First-principles data

Formula  Symmetry  System  Theory  Remark  Migration barrier at +1% strain under uniaxial stress along [100] in the most favourable orientation [eV]
rhombohedral LaAlO3  R-3c  Be migration by the interstitial mechanism, path: the lowest for long-range travel, charge +2  r2SCAN  rough, as the host's stress is far from linear; a rival form or path lies close; it may have changed its form; not checked against measurements  1.038